Calculated properties

NaEuCu₂F₈ (space group No. 97) by r²SCAN shifted to the HSE06 gap → ordinary-ray index of refraction at a wavelength of 589 nm 1.54, refractive index at 589 nm for light polarized along c 1.59
SrFeIrO₅ (space group No. 2) by r²SCAN+U shifted to the HSE06 gap → refractive index n for 589 nm light polarised at 38° to the c axis 3.11, principal refractive index at 589 nm (52° from a) 2.75, principal refractive index at 589 nm (41° from a) 3.18
MgInVO₄ (space group No. 12) by r²SCAN+U shifted to the HSE06 gap → refractive index along a* (λ = 589 nm) 1.92, refractive index at 589 nm for light polarized along c 1.93, index of refraction along b at a wavelength of 589 nm 2.05
Ba₃VO₅ (space group No. 130) by r²SCAN+U shifted to the HSE06 gap → ordinary-ray index of refraction at a wavelength of 589 nm 1.96, refractive index at 589 nm for light polarized along c 1.99
C₁₂H₂₆Cl₂N₆O₁₂Pd (space group No. 2) by r²SCAN+rVV10 shifted to the HSE06 gap → refractive index n for 589 nm light polarised at 15° to the c axis 1.64, principal refractive index at 589 nm (28° from a) 1.65, refractive index at 589 nm in a direction 46° from the b axis 1.75
MnPdO₄ (space group No. 12) by r²SCAN+U+rVV10 shifted to the HSE06 gap → refractive index along a* (λ = 589 nm) 2.42, index of refraction along b at a wavelength of 589 nm 3.09, refractive index at 589 nm for light polarized along c 3.18
NiGa₂S₄ (space group No. 5) by r²SCAN shifted to the HSE06 gap → index of refraction along b at a wavelength of 589 nm 2.50, index of refraction for a-polarized light (589 nm) 2.54, index of refraction at 589 nm for light polarized perpendicular to the ab-plane 2.68
RbFeInF₆ (space group No. 5) by r²SCAN+U shifted to the HSE06 gap → refractive index n for 589 nm light polarised at 3° to the c axis 1.43, index of refraction along b at a wavelength of 589 nm 1.44, refractive index at 589 nm nearly normal to the bc plane 1.44